Calculated properties

InAl₃As₄ (space group P4̄3m, No. 215), Er_Al, atomically ordered alloy, growth limit most favourable to defect formation, erbium and aluminum chemical potentials of -3.52 and -1.25 eV, respectively, measured from the elements
functional: r²SCAN with HSE06 band edges
remark: the guest's 4f shell is frozen; not checked against measurements
formation energy with Fermi level at valence band top (charge +1): 2.61 eV
formation energy with Fermi level at valence band top (charge 0): 1.77 eV
formation energy with Fermi level in mid gap: 1.77 eV

amorphous multicomponent oxide with In, Ga and Zn cations in a mole ratio of 5:1:6, Zn atom (bonded to 5 O; 3.81 Å from the defect) at an O vacancy holding one H (charge +1; as H on metal; the missing O was bonded to 3 In; nearest metals In at 2.1 Å, In at 2.3 Å, In at 2.5 Å, Zn at 3.4 Å and In at 3.5 Å)
functional: HSE06 on r²SCAN geometries
remark: such values missed their lab check; a learned potential made the glass
quadrupole coupling C_Q of ⁶⁷Zn: -25.0 MHz

Ga₃AlP₄ (space group P4̄3m, No. 215), Nᵢ, alloy with an ordered atomic arrangement
functional: DD-RSH-CAM
remark: a lower state may be missing; a charge may not be stable; this method missed its lab check
highest stable charge: 2 e

O-site F in amorphous Ga-Zn mixed oxide ([Ga]:[Zn] = 1:5), O site, first coordination shell in the undefected structure: 2 Ga (1.80, 1.82 Å) + 1 Zn (1.96 Å)
functional: DD-PBE0
remark: a learned potential made the glass; not checked against measurements; one site in one model; includes a lasting rearrangement of the glass
Fermi level, counted upwards from the conduction band minimum, at which the ion takes two electrons and parts into a neutral O vacancy and a distant ion (charge +1): -0.07 eV

AlH(CH₃)₂* → AlH(CH₃)* + CH₃* step on Al-terminated θ-CuAl₂(001) at a pre-coverage of 2.2 Me2NCH2CH(Me)O per nm², 1.83 nm² cell, dmap: 1-dimethylamino-2-propoxide
functional: harmonic transition-state theory on rev-vdW-DF2
remark: this method missed its lab check on clean surfaces' barriers; the layer rearranges into a higher form than its reference, and a lower one may exist; the surface itself rearranges
log10 of the forward rate constant in s⁻¹ (200 °C): 4.8
log10 of the forward rate constant in s⁻¹ (300 °C): 6.3
log10 of the forward rate constant in s⁻¹ (400 °C): 7.3

polar orthorhombic HfO₂ (space group Pca2₁, No. 29), (C_O–F_O) defect complex, charge 0, spin 1/2, on the O site with 3 Hf at a mean 2.10 Å and the O site with 4 Hf at a mean 2.18 Å, about C1 symmetry, nucleus: F with 3 Hf at 2.19 to 2.29 Å and 1 O at 2.44 Å, part of the defect, 2.79 Å from the atom with the most spin
functional: PBEsol on HSE06 geometries
remark: this charge is never the stable one; the electron may be partly the host's own; in a test radical the isotropic part was over 25% off the all-electron value
isotropic ¹⁹F hyperfine coupling a: -6.16 MHz
axial ¹⁹F hyperfine coupling b (A∥ = a + 2b): 2.73 MHz

beta-Si3N4 (space group P63/m), interstitial O next to interstitial O, net spin 0 μB at charge -2 and 1 μB at charge -3, in a metastable form at charge -2
functional: HISS
remark: a lower electronic state was found; one charge is never the lowest (negative U); the pair isn't bound at some charges; such values missed their lab check
vertical photoionization energy (electron release from charge -3): 5.68 eV
vertical emission energy if radiative (hole capture at charge -3): 0.94 eV

SiFI* on Co/Si-terminated CoSi₂(110)
functional: RPBE//rev-vdW-DF2
remark: the same calculation in rev-vdW-DF2 missed its lab check
formation energy (against HF(g), SiH4(g), HI(g) and H2(g)): -2.06 eV

indium gallium oxide (amorphous, 1 In per 2 Ga), O atom (neighbours Ga at 1.93 Å (which has 4 O), In at 2.17 Å (5 O), In at 2.25 Å (5 O), In at 2.37 Å (6 O)), sample 4, generated by quenching, no defect introduced, smeared by 1 eV, energy axis anchored to the peak position measured for ZnO
functional: LAK with a full core hole on r²SCAN geometries
remark: such values missed their lab check; a learned potential made the glass
onset of the O K-edge absorption (where the cross-section reaches 0.25 Mb): 532.20 eV
centroid of the O K-edge absorption (over 528 to 548 eV): 538.10 eV
peak energy of the O K-edge absorption (1st of 3 peaks): 533.5 eV
peak energy of the O K-edge absorption (2nd of 3 peaks): 536.5 eV
peak energy of the O K-edge absorption (3rd of 3 peaks): 538.4 eV

CH3CH2OH adsorbed on Ru(0001) precovered with 1.9 (MeCp) per nm², 1.59 nm² cell
functional: rev-vdW-DF2
net Bader charge on the adsorbate: -0.05 e
work function change on adsorption: -0.23 eV
highest harmonic wavenumber of the adsorbate: 3264 cm-1

bare hexagonal La2O3(0001), ordered monolayer of the carboxylic acid C9H18O2 (R-COOH → RCOO* + H*, R = octyl, H* on a surface anion)
functional: BEEF-vdW on rev-vdW-DF2 geometries
remark: this kind of calculation missed its lab check; at one density or more, includes a rearrangement of the surface
packing density with the lowest energy per molecule (out of 2.99, 3.74 and 4.99): 2.99 molecules/nm²

amorphous multicomponent oxide with In, Ga and Zn cations in a mole ratio of 2:3:1, Ga atom (neighbours O at 1.92, 1.93 and 2.04 Å; H at 1.54 Å; nearest metal Ga at 3.15 Å; 1.54 Å from the defect) at an O vacancy with one H 2.3 Å away (charge 0; as H on metal; the missing O was bonded to 2 Ga and 1 Zn; the metals nearest to the vacant site are Ga at 1.6 Å, Zn at 2.6 Å, Ga at 2.9 Å, Zn at 3.4 Å and Ga at 3.4 Å)
functional: HSE06 on r²SCAN geometries
remark: a learned potential made the glass; this form is never the stable one in HSE06
net s spin on the atom (in its PAW sphere): 0.006 electrons
net p spin on the atom (in its PAW sphere): 0.006 electrons
net d spin on the atom (in its PAW sphere): 0.001 electrons

N2H4 adsorbed on fluorinated β-Ga2O3(010), with 2.9 terminal F and 8.7 bridging F per nm², coverage 0.73 per nm², intact
functional: r²SCAN+rVV10
remark: not checked against measurements; the surface is metastable, as it has a lower form; a bond of the surface opens
adsorption energy (negative if bound): -2.32 eV

aqueous cleavage of the Si-O bond of Si(C(CH3)3)(CH3)2-OSiH3 (a cluster model of a silylated oxide or low-k film) by F⁻, microsolvated by 3 extra waters, 1 mol/L etchant, direct reaction without forming an adduct, not the most favorable path found
functional: ωB97M-V/C-PCM//B3LYP-D4
remark: this method missed its lab check
Gibbs energy barrier at 25 °C (largest rise from the reactants or any minimum reached first): 120.1 kJ/mol

elementary step SiH₂I₂* → SiH₂I* + I* on the Co/Si-terminated CoSi(100) surface precovered by 2.6 acac nm⁻², 1.56 nm² cell, acac: acetylacetonate
functional: RPBE//rev-vdW-DF2
remark: the clean surface's cell may differ in width
energy of the transition state less that on the clean surface, both relative to the gas: 1.54 eV

Ta4N5 (space group I4/m), O trapped at a vacancy of Ta, O next to 3 Ta and 1 N, host N displaced off the lattice sites
functional: r²SCAN
shortest O-Ta distance: 2.03 Å
shortest O-N distance: 2.56 Å
distance of O from the nearest ideal N site (a vacated one): 0.31 Å
distance of O from the nearest vacated Ta site: 2.4 Å

Si₃Ge in the P-4m2 structure with 2.08% substitution of Si by Zn (7.5×10²⁰ cm⁻³), chemically ordered alloy, supercell of neutral dopants, mm2 dopant site with 2 Si and 2 Ge nearest neighbors, lattice constants from undoped r2SCAN, SOC not included
functional: TASK on r²SCAN geometries
remark: not checked against measurements; another form is close in energy, and other methods may prefer it
spectral weight kept by the unfolded band (at the Fermi surface): 61 %
share of the band on Zn (at the Fermi surface): 9.8 %
share of the band on the replaced atom before doping (at the Fermi surface): 1.4 %

interstitial H near the interface of pseudomorphic Si on Si0.75Ge0.25(001), in Si₀.₇₅Ge₀.₂₅, 4.1 Å from interface 1, bonds to 2 Si in charge state +1, to 1 Si in charge state -1
functional: r²SCAN
remark: one site in one model; the same calculation in HSE06 missed its lab check
effective correlation energy U (charge 0): -0.23 eV

GaAs (space group F4̄3m, No. 216), As-site S at the Ga core of the vacancy-type Frank partial dislocation, b = 1/3⟨111⟩, line direction ⟨110⟩, stacking fault on (111), lowest-energy core structure found, one defect per 16.0 Å of dislocation line
functional: HSE06 on r²SCAN geometries
remark: the same calculation in r2SCAN missed its lab check in Si; includes the potential of a charged line, which depends on the cell
binding energy to the dislocation (positive if they attract, Fermi level 0.1 eV above the valence band): 0.45 eV
binding energy to the dislocation (positive if they attract, Fermi level 1.22 eV above the valence band): 0.45 eV

diamond cubic Si (space group Fd3̄m, No. 227), (Au_Si–Liᵢ) defect complex, net spin moment: 1 μB for charge -1, 0 μB for charge -2
functional: HSE
remark: such energies were too low in their lab check
vertical photoionization energy (electron release from charge -2): 0.13 eV
vertical emission energy if radiative (hole capture at charge -2): 1.01 eV

gallium zinc oxide (amorphous, 1 Ga per 2 Zn), O atom (bonded to 1 Ga and 3 Zn; 2.83 Å from the defect) at an O vacancy with one H 3.9 Å away (charge -1; as H on metal; the missing O was bonded to 1 Ga and 3 Zn; the metals nearest to the vacant site are Zn at 1.5 Å, Zn at 1.6 Å, Zn at 1.8 Å, Zn at 2.0 Å and Zn at 3.3 Å)
functional: HSE06 on r²SCAN geometries
remark: such values missed their lab check; a learned potential made the glass; metals trap two of the electrons, and in HSE06 such forms are almost never as stable as charge +1
quadrupole coupling C_Q of ¹⁷O: -1.78 MHz

amorphous In-Ga-Zn oxide (In:Ga:Zn = 2:1:2), In atom (bonded to 5 O; to 4 O without the defect; 2.52 Å from the defect) at interstitial H (charge -1; as a hydroxyl; nearest metals Zn at 2.4 Å, In at 2.5 Å, Zn at 2.7 Å, In at 2.9 Å and In at 3.0 Å)
functional: LAK on r²SCAN geometries
remark: such values missed their lab check, which had only other elements; a learned potential made the glass; it may ionize in a larger cell; metals trap two of the electrons, and in HSE06 such forms are almost never as stable as charge +1
quadrupole coupling C_Q of ¹¹⁵In: -143 MHz

alpha-quartz SiO₂ (space group P3₂21, No. 154), (C_O–Liᵢ) defect complex, total magnetic moment 2 μB for q = +1 and 1 μB for q = 0, metastable configuration at q = +1
functional: HSE
remark: a lower electronic state was found; the pair isn't bound at some charges; such values missed their lab check
emission width at 0 K (electron capture at charge +1): 0.74 eV

bixbyite In2O3 (space group Ia-3), N on O's site next to Ti on In's site, charge +1, spin 1/2, on the In site with 6 O at a mean 2.19 Å, about C1 symmetry, nucleus: In with 5 O at 2.09 to 2.20 Å and 1 N at 2.50 Å, 2.5 Å from the atom with the most spin
functional: HSE
remark: this charge is never the stable one; the isotropic part lacks core polarization
principal ¹¹⁵In hyperfine value (smallest in size): -181 MHz
principal ¹¹⁵In hyperfine value (middle in size): -212 MHz
principal ¹¹⁵In hyperfine value (largest in size): -215 MHz